Compound, Space group, Case, Theory, Remark, Result, expt.
cubic WO3, -, +1% biaxial strain in the (001) plane, DFT (PBEsol), -, "energy relative to the unstrained cell 5.520 meV/atom; mean in-plane stress, positive in tension 6.450 GPa", -
SnSiC2, P63mc, -1.5% uniaxial strain along [0001], DFT (PBEsol), -, mean electronic relative permittivity 8.351, -
olivine-type LiFeAsO4, -, -, rSCAN, not the ground state, largest spin moment on one atom 3.659 μB, -
Sn2GeC, P-4m2, at 6 GPa, r2SCAN meta-GGA, -, density of states within about 0.2 eV of the Fermi level 0.113 states/eV per atom, -
Fe2PtNi, Pmmm, -, SevenNet-0 (machine-learned potential), -, lowest optical phonon at the zone centre (negative if imaginary) 83.49 cm⁻¹, -
ZrNbRu2Si2, Pm, -1% uniaxial strain along [100], DFT (PBE), -, lattice constant a 6.539 Å; lattice constant b 3.759 Å; lattice constant c 11.28 Å; density 7.952 g/cm³; mean distance to the nearest neighbour 2.545 Å; shortest distance from Nb to its first shell of neighbours 2.674 Å, -
NbMoTiVO8, Cm, -, r2SCAN meta-GGA, -, net moment 0.26 μB/atom, -
MoReS2Se2, -, sheet, DFT (PBE), -, work function 4.30 eV, -
GaAlAsSb, R3m, +1% uniaxial strain along [0001], DFT-LDA, -, "energy relative to the unstrained cell 0.823 meV/atom; uniaxial stress, positive in tension 1.195 GPa", -
alpha-Sn, -, +0.8% uniaxial strain along [001], GFN1-xTB (tight binding), -, lowest optical phonon at the zone centre (negative if imaginary) 213.3 cm⁻¹, -
BiGeSbTe4, I-4m2, on the lattice of InGeSbTe4, DFT (PBEsol), -, computed band gap 0.00 eV, "unstrained BiGeSbTe4 (trigonal, R-3m): band gap 0.2 eV"
Pb3ZrTi2O9, P4mm, "+2.4% uniaxial strain along [001], other dimensions held", DFT (PBE), -, mean electron mass 1.04 m_e, -